Q: What does LDA give for Ag5NiSn2 [Pmm2] (+0.8% uniaxial strain along [001])?
A: The density of states N(E) averaged over approximately EF ± 0.2 eV is 0.330 states/eV per atom, the E(ε) − E(0) is 0.344 meV atom⁻¹ and the σ_uniaxial (tensile > 0) is 0.711 GPa.

Task: estimate the PET-MAD-S 1.6 (machine-learned potential) result for HfSi5N8 [I-4].
Answer: formation energy from the elements -1.2 eV/atom